According to r²SCAN + a Boltzmann size-effect model, Li in Im-3m ((001) top surface, current in that plane and perpendicular to [100], single crystal with fully diffuse surfaces) has a thin-film resistivity at 295 K (5 nm thick) of 17.2 μΩ cm, a thin-film resistivity at 295 K (10 nm thick) of 13.3 μΩ cm and a thin-film resistivity at 295 K (20 nm thick) of 11.5 μΩ cm.
At the r²SCAN + spin-orbit coupling + a Boltzmann size-effect model level, AuCu3-type YIn$_{3}$ (orientation-averaged, single crystal, diffuse surface scattering (p = 0)) (remark: not checked against measurements; its bulk resistivity comes from a calculation that missed its lab check) shows a thin-film resistivity at 295 K (5 nm thick) of 25.3 μΩ cm, a thin-film resistivity at 295 K (10 nm thick) of 19.8 μΩ cm, a thin-film resistivity at 295 K (20 nm thick) of 16.9 μΩ cm and a thin-film resistivity at 295 K (50 nm thick) of 15.2 μΩ cm.
At the r²SCAN + spin-orbit coupling + a Boltzmann size-effect model level, LiIrIn$_{2}$ in Fm$\bar{3}$m (orientation-averaged, single crystal, diffuse surface scattering (p = 0)) (remark: not checked against measurements; its bulk resistivity comes from a calculation that missed its lab check) shows a thin-film resistivity at 295 K (5 nm thick) of 20.2 μΩ cm, a thin-film resistivity at 295 K (10 nm thick) of 15.5 μΩ cm, a thin-film resistivity at 295 K (20 nm thick) of 12.9 μΩ cm and a thin-film resistivity at 295 K (50 nm thick) of 11.4 μΩ cm.
According to r²SCAN + a Boltzmann size-effect model, 4H-Ag in P6$_{3}$/mmc ((11$\bar{2}$0) surface orientation, in-plane transport direction orthogonal to [1$\bar{1}$00], no grain boundaries, purely diffuse surface scattering) has a thin-film resistivity at 295 K (5 nm thick) of 11.0 μΩ cm, a thin-film resistivity at 295 K (10 nm thick) of 6.73 μΩ cm and a thin-film resistivity at 295 K (20 nm thick) of 4.37 μΩ cm.
At the r²SCAN + a Boltzmann size-effect model level, PdCd in P4/mmm ((101)-oriented single crystal, current direction [010], completely diffuse boundary scattering at the surfaces) (remark: not checked against measurements; its bulk resistivity comes from a calculation that missed its lab check) shows a thin-film resistivity at 295 K (5 nm thick) of 15.2 μΩ cm, a thin-film resistivity at 295 K (10 nm thick) of 10.7 μΩ cm and a thin-film resistivity at 295 K (20 nm thick) of 7.97 μΩ cm.
According to r²SCAN + a Boltzmann size-effect model, Ni$_{2}$Si in Pnma ((100) surface orientation, in-plane transport direction orthogonal to [010], no grain boundaries, purely diffuse surface scattering) (remark: not checked against measurements; its bulk resistivity comes from a calculation that missed its lab check) has a thin-film resistivity at 295 K (5 nm thick) of 31.5 μΩ cm, a thin-film resistivity at 295 K (10 nm thick) of 25.9 μΩ cm and a thin-film resistivity at 295 K (20 nm thick) of 23.0 μΩ cm.
According to PBEsol + a Boltzmann size-effect model, MgCu$_{2}$ Laves phase (orientation-averaged, single crystal, diffuse surface scattering (p = 0)) (remark: not checked against measurements; its bulk resistivity comes from a calculation that missed its lab check) has a thin-film resistivity at 295 K (5 nm thick) of 11.9 μΩ cm, a thin-film resistivity at 295 K (10 nm thick) of 8.38 μΩ cm, a thin-film resistivity at 295 K (20 nm thick) of 6.41 μΩ cm and a thin-film resistivity at 295 K (50 nm thick) of 5.16 μΩ cm.
At the r²SCAN + a Boltzmann size-effect model level, B27-TiB ((111) surface orientation, in-plane transport direction orthogonal to [01$\bar{1}$], no grain boundaries, purely diffuse surface scattering) (remark: not checked against measurements; its bulk resistivity comes from a calculation that missed its lab check) shows a thin-film resistivity at 295 K (5 nm thick) of 43.7 μΩ cm, a thin-film resistivity at 295 K (10 nm thick) of 33.7 μΩ cm and a thin-film resistivity at 295 K (20 nm thick) of 28.6 μΩ cm.
According to r²SCAN + a Boltzmann size-effect model, Rh in Fm-3m ((111) top surface, current in that plane and perpendicular to [10-1], single crystal with fully diffuse surfaces) has a thin-film resistivity at 295 K (5 nm thick) of 6.87 μΩ cm, a thin-film resistivity at 295 K (10 nm thick) of 5.73 μΩ cm and a thin-film resistivity at 295 K (20 nm thick) of 5.11 μΩ cm.
According to r²SCAN + a Boltzmann size-effect model, Pd$_{3}$In in Pm$\bar{3}$m ((111)-oriented single crystal, current direction [10$\bar{1}$], completely diffuse boundary scattering at the surfaces) (remark: not checked against measurements; its bulk resistivity comes from a calculation that missed its lab check) has a thin-film resistivity at 295 K (5 nm thick) of 20.1 μΩ cm, a thin-film resistivity at 295 K (10 nm thick) of 15.3 μΩ cm and a thin-film resistivity at 295 K (20 nm thick) of 12.7 μΩ cm.
At the PBEsol + a Boltzmann size-effect model level, CaZn$_{5}$ in P6/mmm (orientation-averaged, single crystal, diffuse surface scattering (p = 0)) (remark: not checked against measurements; its bulk resistivity comes from a calculation that missed its lab check) shows a thin-film resistivity at 295 K (5 nm thick) of 24.6 μΩ cm, a thin-film resistivity at 295 K (10 nm thick) of 18.4 μΩ cm, a thin-film resistivity at 295 K (20 nm thick) of 15.2 μΩ cm and a thin-film resistivity at 295 K (50 nm thick) of 13.4 μΩ cm.
According to r²SCAN + spin-orbit coupling + a Boltzmann size-effect model, ZrCo$_{2}$Si$_{2}$ in I4/mmm (orientation-averaged, single crystal, diffuse surface scattering (p = 0)) (remark: not checked against measurements; its bulk resistivity comes from a calculation that missed its lab check) has a thin-film resistivity at 295 K (5 nm thick) of 28.3 μΩ cm, a thin-film resistivity at 295 K (10 nm thick) of 21.4 μΩ cm, a thin-film resistivity at 295 K (20 nm thick) of 17.6 μΩ cm and a thin-film resistivity at 295 K (50 nm thick) of 15.4 μΩ cm.
According to PBEsol + a Boltzmann size-effect model, MgCu2-type HfMo$_{2}$ (orientation-averaged, single crystal, diffuse surface scattering (p = 0)) (remark: not checked against measurements; its bulk resistivity comes from a calculation that missed its lab check) has a thin-film resistivity at 295 K (5 nm thick) of 22.7 μΩ cm, a thin-film resistivity at 295 K (10 nm thick) of 17.4 μΩ cm, a thin-film resistivity at 295 K (20 nm thick) of 14.5 μΩ cm and a thin-film resistivity at 295 K (50 nm thick) of 12.8 μΩ cm.
According to r²SCAN + a Boltzmann size-effect model, LuNi$_{2}$Ge$_{2}$ in I4/mmm ((101) surface orientation, in-plane transport direction orthogonal to [010], no grain boundaries, purely diffuse surface scattering) (remark: not checked against measurements; its bulk resistivity comes from a calculation that missed its lab check) has a thin-film resistivity at 295 K (5 nm thick) of 26.6 μΩ cm, a thin-film resistivity at 295 K (10 nm thick) of 22.0 μΩ cm and a thin-film resistivity at 295 K (20 nm thick) of 19.8 μΩ cm.
At the PBEsol + a Boltzmann size-effect model level, MgAg$_{2}$Cd in Fm$\bar{3}$m (orientation-averaged, single crystal, diffuse surface scattering (p = 0)) (remark: not checked against measurements; its bulk resistivity comes from a calculation that missed its lab check) shows a thin-film resistivity at 295 K (5 nm thick) of 12.6 μΩ cm, a thin-film resistivity at 295 K (10 nm thick) of 8.77 μΩ cm, a thin-film resistivity at 295 K (20 nm thick) of 6.63 μΩ cm and a thin-film resistivity at 295 K (50 nm thick) of 5.26 μΩ cm.
According to r²SCAN + a Boltzmann size-effect model, Rh$_{2}$Si in Pnma ((001)-oriented single crystal, current direction [010], completely diffuse boundary scattering at the surfaces) (remark: not checked against measurements; its bulk resistivity comes from a calculation that missed its lab check) has a thin-film resistivity at 295 K (5 nm thick) of 78.4 μΩ cm, a thin-film resistivity at 295 K (10 nm thick) of 70.8 μΩ cm and a thin-film resistivity at 295 K (20 nm thick) of 67.0 μΩ cm.
According to r²SCAN + spin-orbit coupling + a Boltzmann size-effect model, Li2PdGa in F-43m (averaged over orientations, single crystal with fully diffuse surfaces) (remark: not checked against measurements; its bulk resistivity comes from a calculation that missed its lab check) has a thin-film resistivity at 295 K (5 nm thick) of 16.5 μΩ cm, a thin-film resistivity at 295 K (10 nm thick) of 12.7 μΩ cm, a thin-film resistivity at 295 K (20 nm thick) of 10.6 μΩ cm and a thin-film resistivity at 295 K (50 nm thick) of 9.44 μΩ cm.
According to r²SCAN + a Boltzmann size-effect model, L10 TiGa ((111)-oriented single crystal, current direction [1$\bar{1}$0], completely diffuse boundary scattering at the surfaces) (remark: not checked against measurements; its bulk resistivity comes from a calculation that missed its lab check) has a thin-film resistivity at 295 K (5 nm thick) of 24.4 μΩ cm, a thin-film resistivity at 295 K (10 nm thick) of 18.0 μΩ cm and a thin-film resistivity at 295 K (20 nm thick) of 14.8 μΩ cm.
According to PBEsol + a Boltzmann size-effect model, Ti$_{2}$AlN MAX phase (orientation-averaged, single crystal, diffuse surface scattering (p = 0)) (remark: not checked against measurements; its bulk resistivity comes from a calculation that missed its lab check) has a thin-film resistivity at 295 K (5 nm thick) of 32.2 μΩ cm, a thin-film resistivity at 295 K (10 nm thick) of 25.1 μΩ cm, a thin-film resistivity at 295 K (20 nm thick) of 21.4 μΩ cm and a thin-film resistivity at 295 K (50 nm thick) of 19.2 μΩ cm.
At the r²SCAN + a Boltzmann size-effect model level, L10 PtZn ((111)-oriented single crystal, current direction [1$\bar{1}$0], completely diffuse boundary scattering at the surfaces) (remark: not checked against measurements; its bulk resistivity comes from a calculation that missed its lab check) shows a thin-film resistivity at 295 K (5 nm thick) of 12.5 μΩ cm, a thin-film resistivity at 295 K (10 nm thick) of 8.56 μΩ cm and a thin-film resistivity at 295 K (20 nm thick) of 6.27 μΩ cm.
According to r²SCAN + a Boltzmann size-effect model, L10 PtCd ((100) surface orientation, in-plane transport direction orthogonal to [010], no grain boundaries, purely diffuse surface scattering) (remark: not checked against measurements; its bulk resistivity comes from a calculation that missed its lab check) has a thin-film resistivity at 295 K (5 nm thick) of 12.5 μΩ cm, a thin-film resistivity at 295 K (10 nm thick) of 7.84 μΩ cm and a thin-film resistivity at 295 K (20 nm thick) of 5.28 μΩ cm.
According to r²SCAN + a Boltzmann size-effect model, B20 PdAl ((001) surface orientation, in-plane transport direction orthogonal to [100], no grain boundaries, purely diffuse surface scattering) (remark: not checked against measurements; its bulk resistivity comes from a calculation that missed its lab check; leaves out conduction by topological surface states) has a thin-film resistivity at 295 K (5 nm thick) of 31.3 μΩ cm, a thin-film resistivity at 295 K (10 nm thick) of 23.3 μΩ cm and a thin-film resistivity at 295 K (20 nm thick) of 18.4 μΩ cm.
According to RPBE + a Boltzmann size-effect model, Au$_{3}$Cd in Pm$\bar{3}$m (orientation-averaged, single crystal, diffuse surface scattering (p = 0)) (remark: not checked against measurements; its bulk resistivity comes from a calculation that missed its lab check) has a thin-film resistivity at 295 K (5 nm thick) of 15.6 μΩ cm, a thin-film resistivity at 295 K (10 nm thick) of 11.6 μΩ cm, a thin-film resistivity at 295 K (20 nm thick) of 9.35 μΩ cm and a thin-film resistivity at 295 K (50 nm thick) of 8.02 μΩ cm.
At the r²SCAN + a Boltzmann size-effect model level, Pt$_{2}$CdZn in P4/mmm ((110) surface orientation, in-plane transport direction orthogonal to [1$\bar{1}$0], no grain boundaries, purely diffuse surface scattering) (remark: not checked against measurements; its bulk resistivity comes from a calculation that missed its lab check) shows a thin-film resistivity at 295 K (5 nm thick) of 8.25 μΩ cm, a thin-film resistivity at 295 K (10 nm thick) of 5.99 μΩ cm and a thin-film resistivity at 295 K (20 nm thick) of 4.58 μΩ cm.
At the r²SCAN + a Boltzmann size-effect model level, S-phase Al$_{2}$CuMg ((011) surface orientation, in-plane transport direction orthogonal to [100], no grain boundaries, purely diffuse surface scattering) (remark: not checked against measurements; its bulk resistivity comes from a calculation that missed its lab check) shows a thin-film resistivity at 295 K (5 nm thick) of 23.6 μΩ cm, a thin-film resistivity at 295 K (10 nm thick) of 16.0 μΩ cm and a thin-film resistivity at 295 K (20 nm thick) of 11.7 μΩ cm.
At the r²SCAN + a Boltzmann size-effect model level, hexagonal NbB$_{2}$ (orientation-averaged, single crystal, diffuse surface scattering (p = 0)) (remark: not checked against measurements; its bulk resistivity comes from a calculation that missed its lab check) shows a thin-film resistivity at 295 K (5 nm thick) of 15.7 μΩ cm, a thin-film resistivity at 295 K (10 nm thick) of 12.7 μΩ cm, a thin-film resistivity at 295 K (20 nm thick) of 11.2 μΩ cm and a thin-film resistivity at 295 K (50 nm thick) of 10.3 μΩ cm.
According to r²SCAN + a Boltzmann size-effect model, RuSb in Pnma ((100)-oriented single crystal, current direction [010], completely diffuse boundary scattering at the surfaces) (remark: not checked against measurements; its bulk resistivity comes from a calculation that missed its lab check) has a thin-film resistivity at 295 K (5 nm thick) of 40.9 μΩ cm, a thin-film resistivity at 295 K (10 nm thick) of 38.1 μΩ cm and a thin-film resistivity at 295 K (20 nm thick) of 36.8 μΩ cm.
According to r²SCAN + a Boltzmann size-effect model, YPd$_{2}$Si$_{2}$ in I4/mmm ((001) surface orientation, in-plane transport direction orthogonal to [100], no grain boundaries, purely diffuse surface scattering) (remark: not checked against measurements; its bulk resistivity comes from a calculation that missed its lab check) has a thin-film resistivity at 295 K (5 nm thick) of 36.6 μΩ cm, a thin-film resistivity at 295 K (10 nm thick) of 29.4 μΩ cm and a thin-film resistivity at 295 K (20 nm thick) of 25.1 μΩ cm.
According to r²SCAN + a Boltzmann size-effect model, Mo3B2 in P4/mbm ((101) top surface, current along [010], single crystal with fully diffuse surfaces) (remark: not checked against measurements; its bulk resistivity comes from a calculation that missed its lab check) has a thin-film resistivity at 295 K (5 nm thick) of 26.8 μΩ cm, a thin-film resistivity at 295 K (10 nm thick) of 22.7 μΩ cm and a thin-film resistivity at 295 K (20 nm thick) of 20.7 μΩ cm.
According to r²SCAN + spin-orbit coupling + a Boltzmann size-effect model, hexagonal TaSi$_{2}$ (orientation-averaged, single crystal, diffuse surface scattering (p = 0)) (remark: not checked against measurements; its bulk resistivity comes from a calculation that missed its lab check) has a thin-film resistivity at 295 K (5 nm thick) of 55.6 μΩ cm, a thin-film resistivity at 295 K (10 nm thick) of 44.6 μΩ cm, a thin-film resistivity at 295 K (20 nm thick) of 38.8 μΩ cm and a thin-film resistivity at 295 K (50 nm thick) of 35.4 μΩ cm.
According to r²SCAN + a Boltzmann size-effect model, C49 HfSi$_{2}$ ((010) surface orientation, in-plane transport direction orthogonal to [001], no grain boundaries, purely diffuse surface scattering) (remark: not checked against measurements; its bulk resistivity comes from a calculation that missed its lab check) has a thin-film resistivity at 295 K (5 nm thick) of 23.3 μΩ cm, a thin-film resistivity at 295 K (10 nm thick) of 18.8 μΩ cm and a thin-film resistivity at 295 K (20 nm thick) of 16.3 μΩ cm.
According to r²SCAN + a Boltzmann size-effect model, SrAu$_{5}$ in P6/mmm ((11$\bar{2}$0)-oriented single crystal, current direction [0001], completely diffuse boundary scattering at the surfaces) (remark: not checked against measurements; its bulk resistivity comes from a calculation that missed its lab check) has a thin-film resistivity at 295 K (5 nm thick) of 14.8 μΩ cm, a thin-film resistivity at 295 K (10 nm thick) of 11.5 μΩ cm and a thin-film resistivity at 295 K (20 nm thick) of 9.89 μΩ cm.